Calculated properties

O vacancy with added OH near the interface of nitrided SiO2 on the polar faces of 4H-SiC, Si-face (0001) 4H-SiC/nitrided a-SiO2 interface 1, 0.9 Å on the SiO2 side by HISS (remark: one site in one model; one charge is only metastable; a lower structure may be missing; the same calculation in HSE06 missed its lab check) -> transition level above valence band of 4H-SiC (+1/0) 3.72 eV